MgZnSe2 (space group Pmn21) / MS1 (remark: doubtful: it relaxed to a cell whose proportions differ from the given one's by over 8%) / formation energy: -0.98 eV atom⁻¹
barium strontium manganese oxide (Ba₂SrMn₂O₈) (space group R3̄m, #166) / DFT-LDA (remark: doubtful: it includes the strain energy of another functional's geometry) / formation energy: -2.62 eV atom⁻¹